First-principles data

## BeSe$_3$Zn$_2$ (Imm2)
DFT-r2SCAN results
ε(0): 9

## BGaLi$_2$O$_4$ (I-4)
DFT-r2SCAN results
ε(0): 7

## HgGaAlTe3Se (P1)
DFT-PBEsol results
remark: doubtful
ε(0): 14

## AlKTe$_2$ (C2), on the lattice of KAlSe2
DFT-r2SCAN results
ε(0): 7